Calculated properties

Ge3Si (R3m) / DFT (r2SCAN) / calculated widest gap in the density of states around E_F 0.720 eV / calculated E_LUMO − E_HOMO 0.720 eV
Cd2Sn2P3As (C2) / PET-OMat-S+D3(BJ) (machine-learned potential) / K_0 59 GPa
Ta2Mo3 (P4/mmm), (110) surface, 4.5 Å film / DFT-PBEsol / workfunction 4.60 eV
CoAl3 (Cmcm) / BEEF-vdW / density of electronic states g(E) within roughly 0.4 eV on either side of the Fermi level 0.315 states/eV per atom
Au3In5Sn (Imm2) / MACE-MPA-0 (machine-learned potential) (remark: without LO-TO splitting) / ω_max(Γ) 127 1/cm
Ca2Pt4GaSi3 (P-4m2), point defect H_i⁰, 40-atom cell, from the pure elements / DFT-PBEsol / formation enthalpy 0.22 eV
HfCo4Ge6 (I-42m), (001) surface, 8.5 Å film / DFT (r2SCAN) / ⟨d_NN⟩ 2.343 angstrom / height difference between the highest and lowest nuclei in the film 8.084 angstrom / min. internuclear distance 2.264 angstrom
niobium hemicarbide (Nb2C) (P-3m1) / optB86b-vdW / density of electronic states g(E) within roughly 0.4 eV on either side of the Fermi level 0.509 states/eV per atom
MnAlSi (P4/nmm) / hybrid DFT (HSE06) / total magnetic moment per atom 0.83 μB per atom
ordered Sn0.5Ge1.5SiN4 (R-3m), point defect Ga_Si, 1 in 4 / DFT (r2SCAN) / total spin moment m_s of the cell 0.993 μ_B / largest atomic spin magnetic moment 0.123 μ_B
TaMo3Se8 (Pm) / r²SCAN+rVV10 / atomic volume 20.9 A^3/atom
TaCoCuAl (P4mm), point defect Fe_Co, 1 in 8 / hybrid DFT (HSE06) / energy of substitution 0.74 eV
VNi14Ga (P4/mmm) / r²SCAN+rVV10 (remark: doubtful) / density of electronic states g(E) within roughly 0.4 eV on either side of the Fermi level 0.996 states/eV per atom / spin polarization P close to the Fermi level -64.18 % / largest atomic spin magnetic moment 0.951 μ_B
ordered In0.2Al0.8Sb (I-4m2), point defect Al_Sb⁰ (site 3 of 3), 30-atom cell / DFT-PBEsol (remark: doubtful) / total spin moment m_s of the cell 0.152 μ_B / largest atomic spin magnetic moment 0.024 μ_B
SrGeN2 (P21/c), (001) surface plane, 10.5 Å film / DFT (LDA) / calculated E_g 1.46 eV
PoSbBr (P3m1) / TPSS (remark: doubtful: the gap is so narrow that the bands may be inverted) / electron band mass 0.10 m₀
Pt6Cu8SnPb (P-1) / HISS / density of electronic states g(E) within roughly 0.4 eV on either side of the Fermi level 0.215 states/eV per atom
Co3InN (Pm-3m), Cd substituting for In, 1 in 7 / DFT (r2SCAN) / density of electronic states g(E) within roughly 0.4 eV on either side of the Fermi level 0.409 states/eV per atom / spin polarization P close to the Fermi level -52.87 % / total spin moment m_s of the cell 23.63 μ_B / largest atomic spin magnetic moment 1.166 μ_B
Ir2ZnGa (Fm-3m), point defect Cd_Ga, 1 in 8 / DFT-PBEsol / energy of substitution 1.96 eV
Sr2SO5 (C2) / LAK (remark: doubtful: the cell and its end members may not have kept one structure) / enthalpy of mixing ΔH_mix from the Aea2 end members SrS3 and SrO3 -283.2 meV per atom
Ba4AgIn (P4/mmm), point defect Pb_Ag, 1 in 4 / hybrid DFT (HSE06) / energy of substitution -1.54 eV
Mo3As (Pm-3n) / hybrid DFT (HSE06) / E_f -0.05 eV atom⁻¹
Ba2SnTe3 (P-3m1) / DFT (r2SCAN) / lattice parameter a 4.843 angstrom / lattice constant c 11.88 angstrom
Ir2MnTe6, (010) film, about 8 Å thick (on the ordered crystal's own axes), with Nb for the outermost Ir / hybrid DFT (HSE06) / total magnetic moment per atom 0.50 μB per atom